When Pt2GeSi (space group Pmn21) is calculated with PBEsol, the mean density of states in a window of roughly ±0.2 eV centred on EF is 0.234 states/eV per atom.
We ran LDA on rhombohedral Bi (11-20) (space group R-3m) (4.5 Å film) and found that its work function is 4.07 eV. Experiment gives Bi (R-3m) a work function of 4.4 eV (average of many determinations).